Relaxed structures from a DFT study of Fe at the Σ3 (111)[1-10] symmetric tilt grain boundary in fcc Cu

They can include metastable forms and reference structures, such as a clean host or a free molecule. Learned potentials proposed many of the starting structures, and made any amorphous part.

A periodic cell (Cu143Fe, net moment 3 μB), relaxed in r2SCAN with the first 12 atoms held:
144
Lattice="7.5851 -4.3793 0 7.5851 4.3793 0 0 0 24.7719" pbc="T T T"
Cu 5.057 -2.19 0
Cu 7.585 -2.19 0
Cu 10.113 -2.19 0
Cu 1.264 0 0
Cu 3.793 0 0
Cu 6.321 0 0
Cu 8.849 0 0
Cu 11.378 0 0
Cu 13.906 0 0
Cu 5.057 2.19 0
Cu 7.585 2.19 0
Cu 10.113 2.19 0
Cu 6.316 -2.916 2.067
Cu 8.844 -2.916 2.067
Cu 2.524 -0.727 2.067
Cu 5.051 -0.727 2.066
Cu 7.58 -0.727 2.067
Cu 10.108 -0.728 2.066
Cu 12.637 -0.727 2.067
Cu 3.788 1.463 2.067
Cu 6.316 1.463 2.067
Cu 8.844 1.463 2.067
Cu 11.372 1.463 2.067
Cu 7.581 3.653 2.066
Cu 7.575 -3.643 4.129
Cu 3.783 -1.455 4.129
Cu 6.31 -1.453 4.128
Cu 8.839 -1.454 4.129
Cu 11.369 -1.454 4.128
Cu 2.519 0.735 4.126
Cu 5.048 0.736 4.129
Cu 7.576 0.735 4.128
Cu 10.104 0.733 4.126
Cu 12.633 0.736 4.128
Cu 6.314 2.927 4.126
Cu 8.84 2.925 4.128
Cu 5.044 -2.182 6.194
Cu 7.57 -2.18 6.19
Cu 10.101 -2.182 6.188
Cu 1.251 0.007 6.188
Cu 3.781 0.007 6.189
Cu 6.308 0.008 6.194
Cu 8.836 0.006 6.193
Cu 11.365 0.006 6.192
Cu 13.895 0.009 6.193
Cu 5.049 2.2 6.187
Cu 7.574 2.198 6.192
Cu 10.1 2.192 6.187
Cu 2.512 -0.728 8.246
Cu 3.783 1.474 8.246
Cu 6.305 -2.908 8.258
Cu 8.834 -2.91 8.251
Cu 5.039 -0.719 8.256
Cu 7.568 -0.721 8.258
Cu 10.097 -0.721 8.257
Cu 12.628 -0.717 8.255
Cu 6.309 1.471 8.254
Cu 8.832 1.466 8.255
Cu 11.362 1.466 8.254
Cu 7.57 3.66 8.257
Cu 7.557 -3.638 10.324
Cu 3.766 -1.45 10.316
Cu 6.296 -1.445 10.32
Cu 8.826 -1.44 10.324
Cu 11.36 -1.434 10.32
Fe 2.504 0.745 10.323
Cu 5.036 0.749 10.316
Cu 7.559 0.742 10.319
Cu 10.088 0.745 10.32
Cu 12.618 0.747 10.32
Cu 6.296 2.935 10.32
Cu 8.818 2.923 10.32
Cu 5.022 -2.168 12.387
Cu 7.552 -2.17 12.391
Cu 10.08 -2.16 12.4
Cu 1.222 0.016 12.4
Cu 3.757 0.021 12.395
Cu 6.285 0.019 12.387
Cu 8.813 0.024 12.391
Cu 11.344 0.024 12.389
Cu 13.868 0.02 12.391
Cu 5.022 2.209 12.389
Cu 7.548 2.207 12.389
Cu 10.079 2.211 12.389
Cu 7.555 -3.632 14.462
Cu 3.765 -1.445 14.46
Cu 6.291 -1.442 14.455
Cu 8.819 -1.442 14.462
Cu 11.352 -1.442 14.461
Cu 2.5 0.746 14.46
Cu 5.031 0.747 14.46
Cu 7.556 0.746 14.456
Cu 10.086 0.745 14.456
Cu 12.614 0.747 14.456
Cu 6.295 2.936 14.456
Cu 8.821 2.933 14.46
Cu 6.297 -2.905 16.519
Cu 8.827 -2.907 16.52
Cu 2.506 -0.717 16.519
Cu 5.034 -0.717 16.52
Cu 7.561 -0.716 16.519
Cu 10.092 -0.718 16.521
Cu 12.622 -0.716 16.52
Cu 3.771 1.473 16.519
Cu 6.3 1.474 16.519
Cu 8.827 1.471 16.52
Cu 11.355 1.471 16.519
Cu 7.564 3.663 16.52
Cu 5.038 -2.179 18.582
Cu 7.567 -2.179 18.582
Cu 10.096 -2.179 18.582
Cu 1.247 0.01 18.582
Cu 3.775 0.01 18.582
Cu 6.302 0.011 18.582
Cu 8.831 0.01 18.582
Cu 11.36 0.01 18.582
Cu 13.889 0.011 18.582
Cu 5.039 2.201 18.581
Cu 7.568 2.2 18.582
Cu 10.095 2.2 18.581
Cu 7.572 -3.641 20.645
Cu 3.778 -1.452 20.645
Cu 6.307 -1.452 20.644
Cu 8.836 -1.452 20.645
Cu 11.364 -1.452 20.645
Cu 2.515 0.738 20.644
Cu 5.043 0.738 20.645
Cu 7.571 0.738 20.644
Cu 10.1 0.738 20.645
Cu 12.628 0.738 20.644
Cu 6.307 2.928 20.645
Cu 8.836 2.928 20.645
Cu 6.313 -2.915 22.705
Cu 8.842 -2.915 22.705
Cu 2.521 -0.725 22.706
Cu 5.049 -0.725 22.706
Cu 7.578 -0.725 22.705
Cu 10.106 -0.726 22.706
Cu 12.634 -0.725 22.706
Cu 3.784 1.464 22.706
Cu 6.313 1.464 22.706
Cu 8.842 1.464 22.706
Cu 11.37 1.464 22.706
Cu 7.578 3.654 22.706

A periodic cell (Cu143Fe, net moment 3 μB), relaxed in r2SCAN with the first 12 atoms held:
144
Lattice="7.5851 -4.3793 0 7.5851 4.3793 0 0 0 24.7719" pbc="T T T"
Cu 5.057 -2.19 0
Cu 7.585 -2.19 0
Cu 10.113 -2.19 0
Cu 1.264 0 0
Cu 3.793 0 0
Cu 6.321 0 0
Cu 8.849 0 0
Cu 11.378 0 0
Cu 13.906 0 0
Cu 5.057 2.19 0
Cu 7.585 2.19 0
Cu 10.113 2.19 0
Cu 6.315 -2.916 2.066
Cu 8.843 -2.916 2.066
Cu 2.522 -0.726 2.066
Cu 5.051 -0.727 2.067
Cu 7.579 -0.726 2.067
Cu 10.107 -0.726 2.066
Cu 12.636 -0.727 2.067
Cu 3.787 1.463 2.066
Cu 6.315 1.463 2.067
Cu 8.843 1.463 2.066
Cu 11.372 1.463 2.067
Cu 7.579 3.653 2.066
Cu 7.574 -3.643 4.127
Cu 3.781 -1.453 4.127
Cu 6.309 -1.454 4.127
Cu 8.838 -1.454 4.127
Cu 11.367 -1.453 4.128
Cu 2.518 0.736 4.127
Cu 5.045 0.736 4.128
Cu 7.574 0.736 4.128
Cu 10.102 0.736 4.128
Cu 12.631 0.737 4.127
Cu 6.311 2.926 4.127
Cu 8.838 2.925 4.127
Cu 5.039 -2.18 6.189
Cu 7.569 -2.181 6.189
Cu 10.1 -2.18 6.189
Cu 1.249 0.008 6.186
Cu 3.778 0.009 6.19
Cu 6.306 0.008 6.191
Cu 8.834 0.006 6.189
Cu 11.363 0.009 6.191
Cu 13.89 0.009 6.189
Cu 5.044 2.2 6.189
Cu 7.57 2.197 6.189
Cu 10.098 2.197 6.19
Cu 6.297 -2.906 8.248
Cu 8.831 -2.907 8.245
Cu 2.51 -0.72 8.248
Cu 3.778 1.474 8.249
Cu 8.83 1.465 8.249
Cu 7.565 3.659 8.245
Cu 5.036 -0.719 8.256
Cu 7.566 -0.722 8.255
Cu 10.095 -0.721 8.255
Cu 12.625 -0.717 8.255
Cu 6.303 1.471 8.255
Cu 11.358 1.472 8.256
Cu 7.558 -3.634 10.298
Cu 8.825 -1.451 10.319
Cu 3.763 -1.443 10.321
Cu 6.294 -1.447 10.318
Cu 11.358 -1.444 10.317
Cu 2.507 0.748 10.302
Cu 5.035 0.746 10.316
Cu 7.561 0.738 10.317
Cu 10.088 0.741 10.316
Cu 12.617 0.747 10.318
Cu 6.301 2.935 10.319
Cu 8.823 2.929 10.302
Cu 5.021 -2.169 12.387
Cu 7.553 -2.171 12.388
Cu 10.094 -2.161 12.387
Fe 1.226 0.022 12.386
Cu 3.759 0.029 12.385
Cu 6.285 0.014 12.387
Cu 8.818 0.013 12.386
Cu 11.348 0.024 12.387
Cu 13.874 0.018 12.388
Cu 5.029 2.21 12.386
Cu 7.551 2.192 12.387
Cu 10.072 2.204 12.385
Cu 7.554 -3.631 14.476
Cu 8.826 -1.45 14.455
Cu 3.763 -1.443 14.451
Cu 6.293 -1.445 14.456
Cu 11.357 -1.444 14.456
Cu 2.505 0.746 14.47
Cu 5.033 0.746 14.455
Cu 7.561 0.739 14.456
Cu 10.087 0.742 14.455
Cu 12.615 0.747 14.456
Cu 6.301 2.935 14.455
Cu 8.823 2.932 14.47
Cu 6.295 -2.905 16.527
Cu 8.83 -2.907 16.528
Cu 2.51 -0.719 16.526
Cu 5.035 -0.718 16.516
Cu 7.565 -0.721 16.517
Cu 10.094 -0.719 16.517
Cu 12.624 -0.717 16.517
Cu 3.777 1.474 16.523
Cu 6.302 1.471 16.517
Cu 8.829 1.466 16.523
Cu 11.356 1.472 16.516
Cu 7.564 3.66 16.527
Cu 5.038 -2.179 18.585
Cu 7.568 -2.18 18.584
Cu 10.099 -2.179 18.583
Cu 1.248 0.009 18.586
Cu 3.777 0.01 18.582
Cu 6.304 0.009 18.581
Cu 8.833 0.007 18.584
Cu 11.361 0.01 18.581
Cu 13.889 0.01 18.584
Cu 5.043 2.2 18.584
Cu 7.569 2.197 18.583
Cu 10.097 2.198 18.582
Cu 7.572 -3.642 20.646
Cu 3.779 -1.452 20.645
Cu 6.308 -1.453 20.645
Cu 8.837 -1.453 20.646
Cu 11.365 -1.452 20.645
Cu 2.516 0.738 20.645
Cu 5.044 0.738 20.645
Cu 7.572 0.737 20.645
Cu 10.1 0.737 20.645
Cu 12.629 0.737 20.645
Cu 6.309 2.927 20.646
Cu 8.836 2.926 20.645
Cu 6.314 -2.916 22.707
Cu 8.842 -2.916 22.706
Cu 2.521 -0.725 22.706
Cu 5.05 -0.726 22.706
Cu 7.578 -0.726 22.706
Cu 10.106 -0.726 22.706
Cu 12.635 -0.726 22.706
Cu 3.785 1.464 22.707
Cu 6.314 1.464 22.706
Cu 8.842 1.464 22.706
Cu 11.37 1.464 22.706
Cu 7.578 3.653 22.706

A slab (Cu143Fe, net moment 3.1 μB), relaxed in r2SCAN with the first 12 atoms held:
144
Lattice="7.5851 -4.3793 0 7.5851 4.3793 0 0 0 35.64" pbc="T T F"
Cu 5.057 -2.19 18.85
Cu 7.586 -2.19 18.85
Cu 10.114 -2.19 18.85
Cu 1.265 0 18.85
Cu 3.793 0 18.85
Cu 6.322 0 18.85
Cu 8.85 0 18.85
Cu 11.378 0 18.85
Cu 13.907 0 18.85
Cu 5.057 2.189 18.85
Cu 7.586 2.189 18.85
Cu 10.114 2.189 18.85
Cu 1.261 0.01 6.441
Cu 7.574 2.187 6.442
Cu 10.111 2.192 6.439
Cu 5.055 -2.19 6.478
Cu 7.58 -2.181 6.475
Cu 10.109 -2.178 6.477
Cu 3.788 0.005 6.475
Cu 6.309 -0.002 6.477
Cu 8.842 0.002 6.475
Cu 11.377 0.002 6.478
Cu 13.901 0.003 6.478
Cu 5.046 2.19 6.475
Cu 7.586 -3.644 8.515
Cu 3.788 -1.452 8.514
Cu 6.314 -1.461 8.524
Cu 8.845 -1.457 8.521
Cu 11.375 -1.452 8.524
Cu 2.531 0.746 8.515
Cu 5.052 0.733 8.521
Cu 7.572 0.72 8.515
Cu 10.105 0.731 8.514
Cu 12.637 0.733 8.522
Cu 6.315 2.916 8.515
Fe 8.844 2.923 8.48
Cu 6.321 -2.921 10.58
Cu 8.851 -2.921 10.579
Cu 2.529 -0.727 10.583
Cu 5.057 -0.73 10.581
Cu 7.586 -0.732 10.581
Cu 10.113 -0.73 10.581
Cu 12.644 -0.729 10.58
Cu 3.795 1.461 10.581
Cu 6.323 1.459 10.579
Cu 8.848 1.459 10.584
Cu 11.376 1.461 10.576
Cu 7.586 3.649 10.586
Cu 5.055 -2.188 12.644
Cu 7.584 -2.19 12.646
Cu 10.112 -2.189 12.646
Cu 1.263 0.002 12.65
Cu 3.794 0.003 12.649
Cu 6.32 0.001 12.646
Cu 8.847 -0.002 12.649
Cu 11.376 0.001 12.644
Cu 5.057 2.192 12.646
Cu 10.113 2.19 12.648
Cu 13.903 0.002 12.651
Cu 7.583 2.19 12.65
Cu 7.583 -3.648 14.714
Cu 3.791 -1.458 14.713
Cu 6.319 -1.459 14.714
Cu 8.847 -1.46 14.716
Cu 11.376 -1.458 14.714
Cu 2.527 0.732 14.714
Cu 5.056 0.732 14.716
Cu 7.583 0.73 14.714
Cu 10.112 0.731 14.713
Cu 12.638 0.732 14.715
Cu 6.319 2.921 14.714
Cu 8.848 2.921 14.715
Cu 6.319 -2.918 16.779
Cu 8.847 -2.919 16.78
Cu 2.526 -0.728 16.779
Cu 5.054 -0.729 16.779
Cu 7.583 -0.728 16.779
Cu 10.111 -0.728 16.779
Cu 12.64 -0.728 16.779
Cu 3.79 1.461 16.779
Cu 6.319 1.462 16.78
Cu 8.847 1.461 16.778
Cu 11.375 1.462 16.779
Cu 7.583 3.651 16.779
Cu 6.323 -2.92 20.92
Cu 8.851 -2.92 20.921
Cu 2.53 -0.731 20.921
Cu 5.058 -0.731 20.92
Cu 7.587 -0.731 20.921
Cu 10.115 -0.731 20.921
Cu 12.643 -0.731 20.92
Cu 3.794 1.459 20.921
Cu 6.323 1.459 20.92
Cu 8.851 1.459 20.921
Cu 11.379 1.459 20.92
Cu 7.587 3.648 20.921
Cu 7.587 -3.65 22.986
Cu 3.795 -1.461 22.986
Cu 6.323 -1.461 22.987
Cu 8.851 -1.461 22.986
Cu 11.38 -1.461 22.987
Cu 2.531 0.729 22.986
Cu 5.059 0.729 22.986
Cu 7.587 0.729 22.986
Cu 10.116 0.729 22.986
Cu 12.644 0.729 22.986
Cu 6.323 2.918 22.986
Cu 8.851 2.918 22.986
Cu 5.058 -2.191 25.052
Cu 7.587 -2.191 25.052
Cu 10.115 -2.191 25.052
Cu 1.266 -0.001 25.052
Cu 3.795 -0.001 25.052
Cu 6.323 -0.001 25.052
Cu 8.851 -0.001 25.052
Cu 11.38 -0.001 25.052
Cu 13.908 -0.001 25.052
Cu 5.059 2.189 25.052
Cu 7.587 2.189 25.052
Cu 10.115 2.189 25.052
Cu 6.32 -2.919 27.112
Cu 8.849 -2.919 27.112
Cu 2.528 -0.73 27.111
Cu 5.056 -0.73 27.112
Cu 7.585 -0.73 27.112
Cu 10.113 -0.73 27.112
Cu 12.641 -0.73 27.112
Cu 3.792 1.46 27.112
Cu 6.321 1.46 27.112
Cu 8.849 1.46 27.111
Cu 11.377 1.46 27.112
Cu 7.585 3.65 27.111
Cu 7.587 -3.65 29.154
Cu 3.795 -1.461 29.154
Cu 6.323 -1.461 29.154
Cu 8.851 -1.461 29.154
Cu 11.38 -1.461 29.154
Cu 2.531 0.729 29.154
Cu 5.059 0.729 29.154
Cu 7.587 0.729 29.154
Cu 10.116 0.729 29.154
Cu 12.644 0.729 29.154
Cu 6.323 2.918 29.154
Cu 8.851 2.918 29.153

A slab (Cu143Fe, net moment 3.2 μB), relaxed in r2SCAN with the first 12 atoms held:
144
Lattice="7.5851 -4.3793 0 7.5851 4.3793 0 0 0 35.64" pbc="T T F"
Cu 5.057 -2.19 18.85
Cu 7.586 -2.19 18.85
Cu 10.114 -2.19 18.85
Cu 1.265 0 18.85
Cu 3.793 0 18.85
Cu 6.322 0 18.85
Cu 8.85 0 18.85
Cu 11.378 0 18.85
Cu 13.907 0 18.85
Cu 5.057 2.189 18.85
Cu 7.586 2.189 18.85
Cu 10.114 2.189 18.85
Cu 5.056 -2.188 6.481
Cu 7.584 -2.188 6.481
Cu 10.112 -2.188 6.481
Cu 1.263 0.001 6.481
Cu 3.791 0.001 6.481
Cu 6.32 0.001 6.481
Cu 8.848 0.001 6.481
Cu 11.377 0.001 6.481
Cu 13.905 0.001 6.481
Cu 5.056 2.191 6.481
Cu 7.584 2.191 6.481
Cu 10.112 2.191 6.481
Cu 7.583 -3.647 8.523
Cu 3.79 -1.458 8.523
Cu 6.319 -1.458 8.523
Cu 8.847 -1.458 8.523
Cu 11.375 -1.458 8.523
Cu 2.526 0.732 8.523
Cu 5.054 0.732 8.523
Cu 7.583 0.732 8.523
Cu 10.111 0.732 8.523
Cu 12.64 0.732 8.523
Cu 6.319 2.922 8.523
Cu 8.847 2.922 8.523
Cu 6.322 -2.919 10.582
Cu 8.85 -2.919 10.582
Cu 2.529 -0.73 10.582
Cu 5.058 -0.73 10.582
Cu 7.586 -0.73 10.582
Cu 10.114 -0.73 10.582
Cu 12.643 -0.73 10.582
Cu 3.793 1.46 10.582
Cu 6.322 1.46 10.582
Cu 8.85 1.46 10.582
Cu 11.379 1.46 10.582
Cu 7.586 3.65 10.582
Cu 5.056 -2.189 12.648
Cu 7.585 -2.189 12.648
Cu 10.113 -2.189 12.648
Cu 1.264 0.001 12.648
Cu 3.792 0.001 12.647
Cu 6.321 0.001 12.648
Cu 8.849 0.001 12.648
Cu 11.377 0.001 12.648
Cu 13.906 0.001 12.648
Cu 5.056 2.19 12.648
Cu 7.585 2.19 12.648
Cu 10.113 2.19 12.648
Cu 7.583 -3.648 14.714
Cu 3.791 -1.458 14.714
Cu 6.319 -1.458 14.715
Cu 8.848 -1.458 14.714
Cu 11.376 -1.458 14.714
Cu 2.527 0.731 14.714
Cu 5.055 0.731 14.714
Cu 7.583 0.731 14.714
Cu 10.112 0.731 14.715
Cu 12.64 0.731 14.714
Cu 6.319 2.921 14.715
Cu 8.847 2.921 14.714
Cu 6.319 -2.918 16.78
Cu 8.847 -2.918 16.779
Cu 2.526 -0.728 16.779
Cu 5.054 -0.728 16.78
Cu 7.583 -0.728 16.78
Cu 10.111 -0.728 16.78
Cu 12.639 -0.728 16.78
Cu 3.79 1.461 16.779
Cu 6.319 1.461 16.779
Cu 8.847 1.461 16.779
Cu 11.376 1.462 16.779
Cu 7.583 3.651 16.78
Cu 6.323 -2.92 20.921
Cu 8.85 -2.92 20.921
Cu 2.529 -0.73 20.921
Cu 5.057 -0.73 20.92
Cu 7.587 -0.731 20.921
Cu 10.114 -0.731 20.92
Cu 12.642 -0.731 20.92
Cu 3.793 1.459 20.921
Cu 6.321 1.459 20.921
Cu 8.85 1.46 20.921
Cu 11.379 1.46 20.921
Cu 7.587 3.649 20.92
Cu 7.587 -3.65 22.987
Cu 3.793 -1.461 22.987
Cu 6.321 -1.46 22.984
Cu 8.851 -1.462 22.987
Cu 11.379 -1.462 22.987
Cu 2.53 0.729 22.986
Cu 5.058 0.729 22.987
Cu 7.587 0.729 22.985
Cu 10.115 0.727 22.984
Cu 12.643 0.728 22.985
Cu 6.324 2.919 22.984
Cu 8.851 2.919 22.987
Cu 5.056 -2.191 25.051
Cu 7.583 -2.189 25.051
Cu 10.116 -2.192 25.053
Cu 1.267 -0.002 25.053
Cu 3.794 -0.001 25.053
Cu 6.321 0 25.051
Cu 8.85 -0.004 25.052
Cu 11.38 -0.003 25.051
Cu 13.909 0 25.052
Cu 5.062 2.19 25.051
Cu 7.589 2.188 25.052
Cu 10.115 2.184 25.051
Cu 6.316 -2.917 27.112
Cu 8.845 -2.918 27.115
Cu 2.529 -0.736 27.114
Cu 5.055 -0.73 27.111
Cu 7.58 -0.728 27.112
Cu 10.114 -0.733 27.111
Cu 12.647 -0.729 27.112
Cu 3.797 1.461 27.114
Cu 6.326 1.462 27.112
Cu 8.85 1.453 27.112
Cu 11.378 1.453 27.112
Cu 7.587 3.65 27.111
Cu 7.572 -3.656 29.161
Cu 3.807 -1.474 29.161
Cu 6.327 -1.464 29.161
Cu 8.847 -1.447 29.161
Cu 11.384 -1.447 29.161
Fe 2.531 0.727 29.175
Cu 5.076 0.723 29.161
Cu 7.588 0.728 29.159
Cu 10.116 0.731 29.161
Cu 12.644 0.727 29.159
Cu 6.321 2.915 29.161
Cu 8.841 2.906 29.16
